Calculated properties

r²SCAN+SOC gives hafnium substituting for titanium (Hf_Ti) (site 5 of 5) in Ti₇VSi₈ (titanium vanadium silicide) (Pmmm, no. 47) (x_Hf = 14.3%) a density of states within about 0.4 eV of the Fermi level of 0.559 states/eV per atom.
r2SCAN predicts that neutral antisite iridium on the zinc sublattice (Ir_Zn) in Ir₂ZnGa intermetallic (P4/mmm, no. 123) (32-site supercell, all Δμ = 0 relative to the elemental phases) (remark: doubtful) has a defect formation energy of 2.06 eV.
HSE06 gives scandium substituting for niobium (Sc_Nb) (next to 4 Mo and 4 Rh) in Nb₄Mo₃Rh intermetallic (Pmmm, no. 47) (1/16 substitution) a substitution energy of -0.18 eV.
HSE06 gives the (101̄0) surface plane of Sc₄RhCu₂Ga intermetallic (R3̄m, no. 166) (film thickness 4.0 Å) (remark: doubtful: it includes the strain energy of another functional's geometry) a surface energy of 1.55 J/m².